Simulation summary

MgHfPdIn (F-43m, #216) was studied in HSE06 (remark: doubtful), where its mean Fermi velocity equals 6.866 10⁵ m/s.
TaZnSi2 (P4/mmm, #123) was studied in WC (remark: doubtful), where its mean Fermi velocity equals 5.190 10⁵ m/s.
Zr2RuIn (P4/mmm, #123) was studied in mBEEF (remark: doubtful), where its mean Fermi velocity equals 2.887 10⁵ m/s.
In2SnPb (I-4m2, #119) (+2% uniaxial strain along [010]) was studied in SOGGA (remark: doubtful), where its mean Fermi velocity equals 9.885 10⁵ m/s and its energy relative to the unstrained cell equals 0.819 meV/atom.
ScRhAu2 (P4/mmm, #123) was studied in LDA (remark: doubtful), where its mean Fermi velocity equals 4.039 10⁵ m/s.
CV2 (P-3m1, #164) was studied in PBEsol (remark: doubtful), where its mean Fermi velocity equals 2.107 10⁵ m/s.
MoCu2 (P4/mmm, #123) was studied in r2SCAN+SOC (remark: doubtful), where its mean Fermi velocity equals 4.894 10⁵ m/s.
Within LDA, Zr2MoPd (Fm-3m, #225) (remark: doubtful) is found to have a mean Fermi velocity of 4.115 10⁵ m/s.